DFT results

At the r2SCAN level, SnWO4 (P2/c) shows a hole DOS mass m<sub>dh</sub> of 1.1 m_e, an effective density of states in the valence band at room temperature of 2.9e+19 per cm³ and a ΔE(VB1–VB2) of 1.34 eV.
According to HSE06, MnZn<sub>2</sub>SrF<sub>8</sub> (I-4) has a calculated band gap E<sub>g</sub> of 5.30 eV.
At the r²SCAN+SOC level, CsRb2GaAs2 (Ibam) shows a valence-band spin splitting of 0.00 meV, a linear-in-k valence-band spin-splitting parameter of 0.00 eV Å, an energy separation of the spin-split conduction bands of 0.00 meV and a k-linear conduction-band spin-splitting coefficient of 0.00 eV Å.
According to r2SCAN, ZnPtMg (Imma) has a magnitude of C<sub>Q</sub>(Zn) of 26.3 MHz and a highest ν<sub>NQR</sub>(Zn) of 7.04 MHz.
According to r2SCAN, La12Cu6O25 (C2) has a net magnetic moment μ of 0.00 Bohr magnetons per atom.
According to r2SCAN, AgPuF6 (#148) has an effective density of states in the valence band at room temperature of 8.8e+20 per cm³, a separation of the two highest valence bands in the VBM spin channel of 0.00 eV and an energy separation between the spin-up and spin-down valence-band maxima of 0.12 eV.
At the r2SCAN level, In<sub>4</sub>AgRh<sub>3</sub> (R-3m) shows a color coordinate L* of 71, a CIE 1976 a* coordinate of 4, a CIELAB b* (+ yellow, − blue) of 7 and a C* (CIELAB color) of 8.
According to r2SCAN, Cm<sub>4</sub>Rh<sub>3</sub>Cu (Pmm2) has a Drude plasma frequency of 2.90 eV, a root-mean-square Fermi velocity of 3.45 ×10⁵ m/s, an electrical resistivity times electron MFP of 21.8 ×10⁻¹⁶ Ω m², a minimum unscreened plasma frequency of 2.59 eV, a maximum plasma frequency of 3.27 eV and a ρλ product along the best axis of 17.6 ×10⁻¹⁶ Ω m².
At the r2SCAN level, Zn<sub>7</sub>Pd<sub>2</sub>Y<sub>3</sub> (R-3m) shows a color coordinate L* of 81, a CIE 1976 a* coordinate of 4, a CIELAB b* (+ yellow, − blue) of 20 and a C* (CIELAB color) of 20.
According to r2SCAN, In<sub>3</sub>RuBa (Pm-3m) has a color coordinate L* of 74, a CIE 1976 a* coordinate of 0.00, a CIELAB b* (+ yellow, − blue) of 3 and a C* (CIELAB color) of 3.
According to r²SCAN shifted to the HSE06 gap, barium aluminosilicate (C2/c) has a RI at 589 nm (vibration direction 34° from a) of 1.58, an index of refraction along b at a wavelength of 589 nm of 1.59 and an index of refraction at 589 nm for light polarized 23° from the c-axis of 1.60. When it is measured, the refractive index is 1.59 (celsian, at 589 nm, single value for birefringent crystal).
According to r2SCAN, SnGaCuS<sub>4</sub> (I-4) has a shear modulus of 25.9 GPa, a modulus of elasticity in tension of 65.2 GPa, a negative ratio of transverse to axial strain of 0.26, a mass density of 4.10 g/cm^3, a hydrostatic bulk modulus of 44.7 GPa and an elastic anisotropy (universal index) of 0.92.
According to r²SCAN shifted to the HSE06 gap, NH4ZnBP2O8 (P-1) has a photon energy hν at the 1 per micron onset of direct absorption of 7.45 eV, a calculated absorption threshold measured from the band-gap energy of 0.49 eV, a photon energy hν at the 10 per micron onset of direct absorption of 8.41 eV, an absorption coefficient at 589 nm from direct transitions of 0.00 per μm and a η<sub>max</sub> of an ideal 0.5 μm thick solar cell (direct transitions only) of 0.0 %.
According to HSE06, AuRb<sub>5</sub>I<sub>4</sub> (I4/mmm) has a calculated direct gap E<sub>g</sub>^dir of 3.52 eV, a calculated E<sub>g</sub> (with SOC) of 3.47 eV and a calculated minimum vertical band gap in the presence of SOC of 3.47 eV.
At the r²SCAN+U level, strontium cobalt tungstate (C2/m) shows an electric field gradient V<sub>zz</sub> at Sr of -2.68 ×10²¹ V/m², a Sr quadrupolar asymmetry parameter η<sub>Q</sub> of 0.59, a magnitude of C<sub>Q</sub>(Sr) of 19.8 MHz, a highest ν<sub>NQR</sub>(Sr) of 3.20 MHz, an electric field gradient V<sub>zz</sub> at Co of 10.4 ×10²¹ V/m² and a Co quadrupolar asymmetry parameter η<sub>Q</sub> of 0.04.
At the r2SCAN level, Pd6PtGe (Cmmm) shows an unscreened free-electron (Drude) plasma energy of 3.98 eV, a lowest of the three principal unscreened plasma energies of 3.72 eV, a −ε′/ε″ (633 nm) of 0.41, a solar absorptance of an opaque sample of 33 %, a visible light transmittance of a 10 nm film of 23 % and a width of the photon-energy range with hyperbolic dispersion of 0.00 eV.